* MoReS₄ [P6̄m2]: PBE+D3(BJ) V/N 17.0 A^3/atom
* ordered In₀.₅Ga₀.₅S [P6̄m2], -1.5% uniaxial strain along [1-100]: PET-OMAD-S+D3(BJ) (machine-learned potential) V/N 22.2 A^3/atom
* C₄PbSi₃ [Amm2], Imm2 order: DFT (PBEsol) V/N 12.1 A^3/atom
* GaBP2 [R3m], -3% biaxial strain in the (0001) plane: DFT (r2SCAN) V/N 15.0 A^3/atom